We ran DFT (r2SCAN) on an In atom (with a share of the trapped electrons; neighbours O at 2.16, 2.16, 2.20 and 2.25 Å; nearest metal Ga at 2.65 Å; 1.69 Å from the defect) at an O vacancy (charge 0; the missing O was bonded to 3 In and 1 Ga; nearest metals In at 1.7 Å, Ga at 1.8 Å, In at 2.4 Å, In at 2.6 Å and Zn at 3.3 Å) in a-InGaZnO₄ (low density, 5.53 g/cc) (remark: such values missed their lab check, which had only other elements; a learned potential made the glass) and found that its quadrupole coupling C_Q of ¹¹⁵In is 240 MHz and its field-gradient asymmetry η is 0.36.
We ran RPBE-D3//r2SCAN+rVV10 on SiMe3F adsorbed on bare anatase TiO2(101) (coverage 0.86 per nm², reacted: split into SiC3H9 (on O) and F (on Ti), 1 Si-F bond opened) (remark: not checked against measurements; other products may be lower) and found that its reactive adsorption energy from the gas (negative if exothermic) is -1.03 eV.
We ran r2SCAN with HSE06 band edges on interstitial Cr (Crᵢ) in α-quartz SiO₂ (at the chemical-potential limit giving the lowest formation energy, Δμ(Cr) = 0 eV (elemental reference)) (remark: a lower state may be missing; not checked against measurements) and found that its formation energy with Fermi level at valence band top (charge +1) is -1.47 eV, its formation energy with Fermi level at valence band top (charge 0) is 4.47 eV, its formation energy with Fermi level at valence band top (charge -1) is 11.71 eV, its formation energy with Fermi level at valence band top (charge -2) is 18.94 eV and its formation energy with Fermi level in mid gap is 2.42 eV.
We ran r2SCAN + T-matrix and Boltzmann transport on an As dopant on an O site (As_O) in cubic In₂O₃ (defect charge +1, As in a relaxed off-site position, scattering by free carriers excluded) (remark: this method missed its lab check on dopants that give free carriers; the defect's scattering is probably a little low) and found that its lattice thermal conductivity at 300 K (1e17 defects/cm³) is 13.4 W/(m K), its lattice thermal conductivity at 300 K (1e18 defects/cm³) is 13.3 W/(m K), its lattice thermal conductivity at 300 K (1e19 defects/cm³) is 12.7 W/(m K) and its lattice thermal conductivity at 300 K (1e20 defects/cm³) is 9.63 W/(m K).